crystal & space group & case & functional & remark & result \\
\hline
Al2Sc & Fd-3m & C–vacancy defect pair (C_i–v_Sc), in a hole beside the vacant site & PBEsol + defect scattering theory & not checked against measurements & residual resistivity in the dilute limit 40.3 μΩ cm per at.% \\
CaSi2 & R-3m & rearranged defect that began as C on Ca's site & PBEsol + defect scattering theory & not checked against measurements; a host atom left its site as it relaxed & residual resistivity in the dilute limit (averaged over directions) 95.5 μΩ cm per at.% \\
NiSi & Pnma & Cl on Si's site near Si on Ni's site & PBEsol + defect scattering theory & not checked against measurements; another form has nearly the same energy & residual resistivity in the dilute limit (averaged over directions) 40.3 μΩ cm per at.% \\
Ru2Si & Pnma & C–vacancy defect pair (C_i–v_Ru), Ru vacancy at Wyckoff 4c, nearest Si neighbor at 2.45 Å & LAK + defect scattering theory & not checked against measurements & residual resistivity in the dilute limit (averaged over directions) 47.8 μΩ cm per at.% \\
NbSi2 & P6222 & O–vacancy defect pair (O_i–v_Nb) & r2SCAN + defect scattering theory & not checked against measurements; another form has nearly the same energy & residual resistivity in the dilute limit (averaged over directions) 70.3 μΩ cm per at.%; residual resistivity in the dilute limit (along a) 88.6 μΩ cm per at.%; residual resistivity in the dilute limit (along c) 33.7 μΩ cm per at.% \\
PdAl & P213 & C–vacancy defect pair (C_i–v_Al) & RPBE + defect scattering theory & not checked against measurements & residual resistivity in the dilute limit 32.2 μΩ cm per at.% \\
Pt2Al3 & P-3m1 & C at a vacancy of Pt near Pt on Al's site, substituting one 2d Al atom & r2SCAN + defect scattering theory & not checked against measurements; less reliable, as a host atom has left its site & residual resistivity in the dilute limit (averaged over directions) 58.5 μΩ cm per at.%; residual resistivity in the dilute limit (along a) 41.0 μΩ cm per at.%; residual resistivity in the dilute limit (along c) 93.6 μΩ cm per at.% \\
Al2Ti & Cmmm & Cl at a vacancy of Ti near Ti on Al's site, replacing one 4j Al atom, with the a axis shorter than b & r2SCAN + defect scattering theory & not checked against measurements & residual resistivity in the dilute limit (averaged over directions) 90.0 μΩ cm per at.%; residual resistivity in the dilute limit (along a) 59.0 μΩ cm per at.%; residual resistivity in the dilute limit (along b) 85.2 μΩ cm per at.%; residual resistivity in the dilute limit (along c) 126 μΩ cm per at.% \\
Al3Ti & I4/mmm & O–vacancy defect pair (O_i–v_Al), vacancy on the 4d Al site, in a hole beside the vacant site, D022 structure & RPBE + defect scattering theory & not checked against measurements & residual resistivity in the dilute limit (averaged over directions) 26.4 μΩ cm per at.% \\
Al3Ir & P63/mmc & O–vacancy defect pair (O_i–v_Ir) & r2SCAN + defect scattering theory & not checked against measurements; the lattice has imaginary phonons in one or more functionals; a host atom left its site as it relaxed; may depend on the cell's size & residual resistivity in the dilute limit (averaged over directions) 91.9 μΩ cm per at.%; residual resistivity in the dilute limit (along a) 90.4 μΩ cm per at.%; residual resistivity in the dilute limit (along c) 94.9 μΩ cm per at.% \\
Al3Zr & I4/mmm & C–vacancy defect pair (C_i–v_Zr), D0_23 structure & r2SCAN + defect scattering theory & not checked against measurements; another form has nearly the same energy & residual resistivity in the dilute limit (averaged over directions) 39.2 μΩ cm per at.%; residual resistivity in the dilute limit (along a) 30.3 μΩ cm per at.%; residual resistivity in the dilute limit (along c) 57.2 μΩ cm per at.% \\
CuAl & C2/m & N at a vacancy of Cu near Cu on Al's site, substituting one 2d Al atom, β = 125° & LAK + defect scattering theory & not checked against measurements; probably only metastable against splitting into two defects & residual resistivity in the dilute limit (averaged over directions) 25.9 μΩ cm per at.% \\
Al8Mo3 & C2/m & N–vacancy defect pair (N_i–v_Al), Al(4i) vacancy, first neighbor Al at 2.68 Å, β = 101° & RPBE + defect scattering theory & not checked against measurements; only the initial slope, as a whole at.% may add far less; may not be converged with the cell's size & residual resistivity in the dilute limit (averaged over directions) 4370 μΩ cm per at.% \\
AuAl & P21/m & rearranged defect that replaces one Au with C, beta = 92° & LAK + defect scattering theory & not checked against measurements; less reliable, as a host atom has left its site; another form may be the real one & residual resistivity in the dilute limit (averaged over directions) 26.3 μΩ cm per at.% \\
Al3Nb & I4/mmm & N–vacancy defect pair (N_i–v_Al), D022-type structure, Al vacancy at 4d & RPBE + defect scattering theory & not checked against measurements; only the initial slope, as a whole at.% may add far less & residual resistivity in the dilute limit (averaged over directions) 229 μΩ cm per at.% \\
Al4Ca & I4/mmm & O–vacancy defect pair (O_i–v_Al), vacancy on the 4e Al site, in a hole beside the vacant site & RPBE + defect scattering theory & not checked against measurements; less reliable, as a host atom has left its site & residual resistivity in the dilute limit (averaged over directions) 38.3 μΩ cm per at.% \\
Zr3Al & Pm-3m & O–vacancy defect pair (O_i–v_Zr) & LAK + defect scattering theory & not checked against measurements & residual resistivity in the dilute limit 47.2 μΩ cm per at.% \\
PtAl2 & Fm-3m & added C atom, kick-out configuration on an Pt site & LAK + defect scattering theory & not checked against measurements; less reliable, as a host atom has left its site; another form has nearly the same energy & residual resistivity in the dilute limit 17.7 μΩ cm per at.% \\
Al3Y & P63/mmc & N–vacancy defect pair (N_i–v_Y), in a hole beside the vacant site & r2SCAN + defect scattering theory & not checked against measurements & residual resistivity in the dilute limit (averaged over directions) 65.7 μΩ cm per at.%; residual resistivity in the dilute limit (along a) 86.5 μΩ cm per at.%; residual resistivity in the dilute limit (along c) 24.0 μΩ cm per at.% \\
Pd2Al3 & P-3m1 & O at a vacancy of Pd near Pd on Al's site, replacing one 1a Al atom & RPBE + defect scattering theory & not checked against measurements; less reliable, as a host atom has left its site; probably only metastable against splitting into two defects & residual resistivity in the dilute limit (averaged over directions) 34.9 μΩ cm per at.% \\
Cu2Al3 & P-3m1 & N at a vacancy of Cu near Cu on Al's site, replacing one 1a Al atom & PBEsol + defect scattering theory & not checked against measurements; may depend on the cell's size & residual resistivity in the dilute limit (averaged over directions) 33.8 μΩ cm per at.% \\
Al3Ta & I4/mmm & interstitial N next to a vacancy of Ta, D022 structure & LAK + defect scattering theory & not checked against measurements; only the initial slope, as a whole at.% may add far less; spin-orbit coupling would change it & residual resistivity in the dilute limit (averaged over directions) 125 μΩ cm per at.% \\
Ni2Si & Pnma & O–vacancy defect pair (O_i–v_Si) & r2SCAN + defect scattering theory & not checked against measurements & residual resistivity in the dilute limit (averaged over directions) 34.9 μΩ cm per at.%; residual resistivity in the dilute limit (along a) 34.2 μΩ cm per at.%; residual resistivity in the dilute limit (along b) 32.4 μΩ cm per at.%; residual resistivity in the dilute limit (along c) 38.1 μΩ cm per at.% \\